Simulation summary

Compound	Symmetry	Functional	Result
Pb2SnTiO6	Pm	hybrid DFT (HSE06)	theoretical minimum direct energy gap 3.130 eV
ZrSiC2	P63mc	r2SCAN+D3(BJ)	cell volume per atom 13.2 Å^3/atom